DFT results

| compound | symmetry | system | theory | remark | formation energy E_f [eV] |
|---|---|---|---|---|---|
| Mg2Rh | I4/mmm, tetragonal | neutral rhodium vacancy (VRh), in the magnesium-rich limit, using a cell of 27 atoms | PET-OMat-S (machine-learned potential) | - | 0.38 |
| Mg2PdBi | P4/mmm, tetragonal | neutral palladium antisite on the bismuth site (PdBi), 32-atom supercell, elemental reference states | hybrid DFT (HSE06) | doubtful: it includes the strain energy of another functional's geometry | -1.39 |